First-principles data

clean (010) face of orthorhombic NiSi (Pnma, shortest axis b), surface Si atom (bonded to 4 Ni and Si, and to O of the adsorbate; level with the adsorbate-free surface's top heavy atom) beside intact adsorbed AlMe2(OiPr), coverage 0.44 per nm² by r2SCAN on r2SCAN+rVV10 geometries (remark: the thin slab distorts; the surface is metastable, as it has a lower form; at best metastable, as a reacted form is lower) -> ground-state partial charge on Si from Bader analysis 0.93 e, final-state partial charge on Si from Bader analysis, including the charge of the core hole 0.23 e